First-principles data

At the r2SCAN with HSE06 band edges level, N at the O position in monoclinic Bi2Ti2O7 in C2/m, monoclinic (crystallographic site 4i, (x, y, z) = (0.39, 0, 0.77)) (remark: further charges may be stable) shows a zero phonon line (electron capture at charge 0) of 2.96 eV, a relaxation energy (electron capture at charge 0) of 0.89 eV, a mean phonon energy (electron capture at charge 0) of 57 meV, a lower bound on the Huang Rhys factor (electron capture at charge 0) of 15.7, a classical barrier to nonradiative capture (electron capture at charge 0) of 1.20 eV and an emission peak if radiative (electron capture at charge 0) of 2.07 eV.
According to PBE0, Ti at the Hf position next to Al at the Zr position in monoclinic HfZrO4 in Pc, monoclinic (ordered alloy phase) (remark: the host may rearrange around Al_Zr–Ti_Hf(+1)) has a binding energy (positive if they attract) (Al_Zr(0) + Ti_Hf(+1) → Al_Zr–Ti_Hf(+1)) of 0.23 eV.
At the HSE06 level, H at an interstitial site next to a Hf vacancy defect in orthorhombic HfO2 in Pca21, orthorhombic (remark: v_Hf(-4) may not be converged; v_Hf can rearrange into a lower defect) shows a binding energy (positive if they attract) (Fermi level at mid-gap) of 2.46 eV.
According to r²SCAN, the (11-4) surface of monoclinic Zn4MnS5 in Cm, monoclinic (Zn4MnS5 termination above Zn4MnS5) has a mean surface energy of 0.57 J/m² and a mean tensile surface stress averaged over directions of 0.2 N/m.
At the r2SCAN with HSE06 band edges level, a S vacancy defect in orthorhombic Y2S3 in Pnma, orthorhombic (4c (0.27, 0.25, 0.19)) (remark: further charges may be stable) shows a transition level above valence band (+2/+1) of 1.37 eV, a transition level below conduction band (+2/+1) of 0.09 eV, a transition level above valence band (+1/0) of 1.43 eV and a transition level below conduction band (+1/0) of 0.02 eV.
According to r2SCAN with HSE06 band edges, an O self-interstitial in rhombohedral KTlO2 in R-3m, rhombohedral (optimal growth conditions for forming the defect) has a formation energy with Fermi level in mid gap of 2.50 eV.
At the r²SCAN level, the (001) surface of orthorhombic Ca4Ti3O10 in Pbca, orthorhombic (O termination above Ca) shows a tensile surface stress averaged over directions of 0.6 N/m.
At the r2SCAN with HSE06 band edges level, a Ga vacancy defect in luzonite-type Ga3AlAs4 (remark: further charges may be stable) shows an emission width at 300 K (electron capture at charge -1) of 0.26 eV.
At the HSE06 level, Al at the Si position in tetragonal ZrSiO4 in I41/amd, tetragonal shows a net spin moment (charge +1) of 2 μB, a net spin moment (charge 0) of 1 μB and a net spin moment (charge -1) of 0 μB.
At the HSE06 level, a random alloy of ZnSnSb1.792P0.208 in I-42d shows a computed band gap with spin-orbit coupling of 0.40 eV, a computed gap bowing of 1.35 eV and a bowing with spin-orbit coupling of 1.19 eV.
According to r²SCAN, a neutral Ag vacancy defect in tetragonal Ag6SiO4(SO4) in I41/amd, tetragonal (8e site (0, 0.25, 0.11), under Ag-rich conditions) has a formation energy of 0.57 eV.
According to r2SCAN with HSE06 band edges, Zr at the Sc position in monoclinic ScAl3N4 in Cm, monoclinic (remark: further charges may be stable) has an emission width at 300 K (hole capture at charge 0) of 0.60 eV.
At the r2SCAN with HSE06 band edges level, Mg on Ga's site in Ga8SbAs7 in F-43m (site 16e at 0.62 0.62 0.62) shows a transition level above valence band (0/-1) of 0.03 eV and a transition level below conduction band (0/-1) of 0.88 eV.
According to r2SCAN+rVV10, the (110) surface of Rb3BAs2 in C2/c (ending in RbAs over Rb) has a filled surface states above valence top of 0.17 eV and a tensile surface stress averaged over directions of 0.1 N/m.
At the r2SCAN with HSE06 band edges level, Te vacancy in TeO3 in R-3c shows an emission width at 300 K (electron capture at charge +4) of 0.51 eV.
At the r2SCAN+rVV10 with HSE06 band edges level, a Sn-on-Cd antisite defect in tetragonal Cd2SnSiAs4 in I-4, tetragonal (site 2a: 0 0 0) shows a transition level above valence band (+2/+1) of 0.90 eV, a transition level below conduction band (+2/+1) of 0.02 eV, a transition level above valence band (+1/0) of 0.91 eV and a transition level below conduction band (+1/0) of 0.00 eV.